DFT results

Formula & Symmetry & Case & Method & Remark & Result \\
\hline
NbSe$_2$ & P6$_3$/mmc & Ge-on-Se substitution ($\mathrm{Ge_{Se}}$) (site 2 of 2), 1/32 substitution & r2SCAN+D3(BJ) & - & lattice constant a 3.464 Å; lattice constant c 24.72 Å; mean distance from the doped site to its 3 nearest neighbours 2.705 Å; change in volume per atom -1.495 % \\
IrCr & P4/mmm & (101) surface plane, 10.7-Å-thick slab & WC & doubtful & density of states within about 0.2 eV of the Fermi level 1.080 states/eV per atom; spin polarisation near the Fermi level 4.05 %; largest spin moment on one atom 0.888 μB \\
MoNbSe$_2$Te$_2$ & P$\bar{6}$m2 & neutral Mo-on-Te antisite ($\mathrm{Mo_{Te}}$), 24-atom supercell & LDA & - & density of states within about 0.4 eV of the Fermi level 0.564 states/eV per atom \\
ordered Mg$_{0.5}$Zn$_{0.5}$O & P$\bar{4}$m2 & (100) surface plane, 4.9-Å-thick slab & LDA & - & ionization energy 5.6 eV \\
Ta3NbW8 & Cm & - & r²SCAN & - & density of states within about 0.4 eV of the Fermi level 0.457 states/eV per atom; shear modulus (Hill average) 126.2 GPa; Young's modulus (Hill average) 328.6 GPa; energy of mixing from TaW2 and NbW2 in the Cmcm structure 0.287 meV/atom; Poisson's ratio (Hill average) 0.301; longitudinal speed of sound in a polycrystal 5.013 km/s \\
In2AlN3 & R3 & As substituting for N (site 2 of 4), 1 in 24 & HSE06 & - & theoretical widest gap near the Fermi level 1.193 eV; theoretical gap between filled and empty levels 1.193 eV \\
GaTi & I4$_1$/amd & (001) surface plane, 19.2-Å-thick slab & SCAN+rVV10 & - & density of states within about 0.2 eV of the Fermi level 0.658 states/eV per atom \\
Zr$_4$CN & I4$_1$md & (110) surface plane, 10.8-Å-thick slab & r²SCAN & - & surface energy 2.4 J/m2 \\
Zn$_6$Nb$_2$Ti & P6/mmm & - & PBEsol & - & density of states within about 0.4 eV of the Fermi level 0.611 states/eV per atom \\
Au4In4Bi3Sb & Cm & neutral In interstitial, 36-atom cell, from the pure elements & HSE06 & doubtful: it includes the strain energy of another functional's geometry & defect formation energy 1.5 eV \\
ScV2 & I4/mmm & (101) surface, 9.0 Å film & HSE06 & - & density of states within about 0.2 eV of the Fermi level 0.686 states/eV per atom \\
Sc$_2$S$_3$ & Fddd & Y-on-Sc substitution ($\mathrm{Y_{Sc}}$) (site 1 of 2), 1/16 substitution & r²SCAN & - & lattice constant a 7.432 Å; lattice constant b 10.45 Å; lattice constant c 22.27 Å; mean distance from the doped site to its 6 nearest neighbours 2.690 Å; change in volume per atom 1.277 % \\
ErIr2Si2 & I4/mmm & - & HSE06 & doubtful & density of states within about 0.4 eV of the Fermi level 0.229 states/eV per atom \\
Ir$_4$Ru & I4/m & (100) surface plane, 6.0-Å-thick slab & PBEsol & - & surface energy 3.8 J/m2 \\
Zr6C5 & C2/m & (110) surface, 14.2 Å film & PBEsol & - & surface energy 2.6 J/m2 \\
Sc2Pd9Te & P4/mmm & - & WC & - & density of states within about 0.4 eV of the Fermi level 0.650 states/eV per atom \\
geikielite (TiMgO$_3$) & - & Cr-on-Ti substitution ($\mathrm{Cr_{Ti}}$), 1/8 substitution & r2SCAN+rVV10 & - & net spin moment of the cell 2 μB; largest spin moment on one atom 1.727 μB \\
Co$_3$SnGe$_2$ & P6/mmm & - & PBEsol & - & density of states within about 0.4 eV of the Fermi level 0.545 states/eV per atom \\
BiTlNa$_2$I$_6$ & R3 & neutral missing Na atom ($\mathrm{v_{Na}}$) (site 1 of 2), 30-atom supercell & r²SCAN & doubtful: the moment doesn't fit the electron count, so bands are partly filled on this k-mesh & theoretical widest gap near the Fermi level 2.082 eV; theoretical gap between filled and empty levels 0.000 eV \\
Cr3Si-type Nb$_3$Si & - & Mg-on-Nb substitution ($\mathrm{Mg_{Nb}}$), 1/24 substitution & PET-OMAD-S (machine-learned potential) & - & substitution energy 1.1 eV \\
InPdCoHf & F$\bar{4}$3m & Ni-on-Pd substitution ($\mathrm{Ni_{Pd}}$), 1/8 substitution & PBEsol & - & lattice constant a 6.320 Å; mean distance from the doped site to its 8 nearest neighbours 2.680 Å; change in volume per atom -0.912 % \\
Al$_3$Ga$_2$Zr & C2/c & (001) surface plane, 15.6-Å-thick slab & HSE06 & doubtful: it includes the strain energy of another functional's geometry & surface energy 0.8 J/m2 \\
Cu$_3$Si & P6$_3$/mmc & (0001) surface plane, 4.1-Å-thick slab & BEEF-vdW & - & theoretical band gap 0.0 eV \\
Al$_4$N$_2$PAs & P3m1 & (11$\bar{2}$0) surface plane, 5.3-Å-thick slab & PBEsol & - & electron affinity 3.9 eV \\